Simulation summary

tetragonal Hf0.5Zr0.5O2 (P42/nmc), clamped to the polar phase's (111) plane at -3% biaxial strain, in its own lowest orientation, one quasi-random Hf16Zr16O64 cell by r2SCAN+rVV10 (remark: the tetragonal cell is distorted, and is tetragonal only on average) → Born effective charge Z* of Hf (average) 5.07 e, Born effective charge Z* of Zr (average) 5.16 e, Born effective charge Z* of O (average) -2.56 e
gas-phase reaction BH2N(CH3)2 → BN(CH3)2 + H2 by optB88-vdW//PBE0-D3(BJ) (remark: not checked against measurements) → enthalpy of reaction at 298 K 302.4 kJ/mol
amorphous In-Ga mixed oxide with a molar In-to-Ga ratio of 3:1, O atom (bonded to 3 In and 1 Ga; 2.81 Å from the defect) at an O vacancy holding one H (charge -1; as H on metal; the missing O was bonded to 3 In and 1 Ga; nearest metals In at 2.0 Å, Ga at 2.1 Å, In at 2.5 Å, In at 3.3 Å and In at 3.6 Å) by r2SCAN (remark: not checked against measurements; a learned potential made the glass; it may ionize in a larger cell; metals trap two of the electrons, and in HSE06 such forms are almost never as stable as charge +1; includes a lasting rearrangement of the glass; without the cell's charged background, about 0.2 eV higher per unit of positive charge; with the core hole its sign may differ) → initial-state O 1s core-level shift (CLS) from the mean O binding energy in the defect-free film 0.20 eV, change in the atom's initial-state O 1s binding energy on introducing the defect 0.44 eV
tetragonal (P42/nmc) Hf0.5Zr0.5O2 with Ce on 6.25% of the cation sites, clamped to the polar phase's (111) plane at -1% biaxial strain, in its own lowest orientation, one quasi-random Hf15Zr15Ce2O64 cell by r2SCAN+rVV10 → ECN of Ce 7.6, mean bond length of cerium atoms 2.291 Å, ECN of Hf 6.6, mean bond length of hafnium atoms 2.138 Å, ECN of Zr 6.7, mean bond length of zirconium atoms 2.156 Å
dissociation of gaseous VO(OH)2 into VO(OH) and OH by PBE0-D3(BJ)//ωB97X-D3(BJ) (remark: not checked against measurements) → bond cleavage energy at 0 K 4.59 eV
a single W adatom at a close-packed step of Cu(100) by transition-state theory on PBEsol with r2SCAN+rVV10's prefactor (remark: the same calculation in r2SCAN+rVV10 missed its lab check on barriers; the adatom is metastable, as it's lower once it enters or rearranges the surface; functionals disagree on its spin) → step-down hop rate per path at 25 °C 2.6e-12 s⁻¹, step-down hop rate per path at 100 °C 1.8e-07 s⁻¹, step-down hop rate per path at 250 °C 0.060 s⁻¹, step-down hop rate per path at 400 °C 69 s⁻¹
an isolated pair of neutral N and P atoms, lowest electronic state found, positive if the P end is positive by scalar-relativistic r2SCAN → dipole moment at a separation of 0.8 Å 2.50 D, dipole moment at a separation of 0.9 Å 2.98 D, dipole moment at a separation of 1 Å 3.01 D, dipole moment at a separation of 1.1 Å 2.99 D, dipole moment at a separation of 1.2 Å 2.95 D, dipole moment at a separation of 1.3 Å 2.89 D
Ti substituting for Ni at the (011) twin boundary in MnP-type NiSi, substituting for Ni 2.7 Å from the boundary plane, one solute atom per 0.66 nm² by r2SCAN (remark: not checked against measurements) → segregation energy relative to a substitutional site in bulk NiSi (negative = favorable segregation) -0.28 eV